Computed values

Ta2Pt2Se5Te3 [P3m1], neutral Li interstitial defect, vs. pure elements, 36 atoms/cell / rev-vdW-DF2 (remark: doubtful: it includes the strain energy of another functional's geometry) / defect formation enthalpy ΔHf -1.01 eV
TiRh3 [Pm-3m] / r²SCAN+SOC / density of states N(E) averaged over approximately EF ± 0.2 eV 0.866 states/eV per atom / mean carrier speed at the Fermi energy 4.187 10⁵ m/s
Ga4BAs5 [I-4], neutral As monovacancy (next to 4 Ga), vs. pure elements, 40 atoms/cell / r2SCAN (remark: doubtful) / defect formation enthalpy ΔHf 3.48 eV
Co3Ni5 [Cmmm] / PBEsol / lattice constant a 6.893 angstrom / cell length b 7.008 angstrom / unit-cell edge length c 3.444 angstrom